First-principles data

RPBE on r2SCAN geometries gives Na-for-Zr substitution in amorphous Ni₅₀Zr₅₀ (site average) (remark: not checked against measurements; a learned potential made the glass; only 1 site gave a value; sites were chosen for an easy hop of the host's atom) a binding energy to a neighboring Zr vacancy (positive = attractive) of 0.17 eV and an energy barrier for hopping into an adjacent Zr vacancy of 0.10 eV.